formula & symmetry & case & theory & result & expt. \\
\hline
Ru2Pd3Pt3 & C222 & - & DFT (PBEsol) & reflectance (589 nm) 76.63 %; 589 nm refractive index 2.579; extinction coefficient at 589 nm 5.597; 193 nm refractive index 0.968; extinction coefficient at 193 nm 1.635; lowest zone-center optical phonon frequency (negative if imaginary) 82.72 cm⁻¹ & - \\
CsAgCdSe2 & I-4m2 & - & mBJ & reflectance (589 nm) 18.14 %; 589 nm refractive index 2.474; extinction coefficient at 589 nm 0.139; 193 nm refractive index 2.288; extinction coefficient at 193 nm 1.977 & - \\
SiC & P3m1 & - & HSE06+BSE & reflectance (589 nm) 21.59 %; 589 nm refractive index 2.736 & SiC (hexagonal, P63mc): refractive index 2.68 (single crystal, at 495.9 nm, 298 K) \\
TiVCr2N4 & Pmmm & - & TASK & reflectance (589 nm) 47.89 %; 589 nm refractive index 2.023; extinction coefficient at 589 nm 2.528; 193 nm refractive index 2.279; extinction coefficient at 193 nm 1.640 & - \\
SrP3 & C2/m & 3 GPa & MVS & reflectance (589 nm) 32.00 %; 589 nm refractive index 3.518; extinction coefficient at 589 nm 0.529; 193 nm refractive index 2.093; extinction coefficient at 193 nm 2.156 & - \\
MgSnS2 & P4/nmm & - & r2SCAN meta-GGA & reflectance (589 nm) 37.58 %; 589 nm refractive index 3.905; 193 nm refractive index 2.146; extinction coefficient at 193 nm 1.793 & - \\
V2MnAl & P42/mmc & - & DFT (PBEsol) & reflectance (589 nm) 61.91 %; 589 nm refractive index 3.408; extinction coefficient at 589 nm 4.044; 193 nm refractive index 1.303; extinction coefficient at 193 nm 2.049 & - \\
Y4LuP5 & I4/m & +2% biaxial strain parallel to (001) & r2SCAN meta-GGA & reflectance (589 nm) 36.66 %; 589 nm refractive index 3.382; extinction coefficient at 589 nm 1.469; 193 nm refractive index 1.914; extinction coefficient at 193 nm 2.141 & - \\